* amorphous InGaZnO4, O atom (bonded to 1 In, 1 Ga and 2 Zn; 3.23 Å from the defect) at an O vacancy (charge 0; the missing O was bonded to 1 In and 2 Zn; nearest metals Zn at 1.9 Å, In at 1.9 Å, Zn at 2.3 Å, Ga at 2.8 Å and Ga at 3.0 Å): r²SCAN (remark: not checked against measurements; a learned potential made the glass; with the core hole its sign may differ) O 1s binding energy shift without final-state effects, relative to the O average in the defect-free film -0.13 eV, O 1s binding energy shift in the initial-state approximation, relative to the same atom without the defect 0.10 eV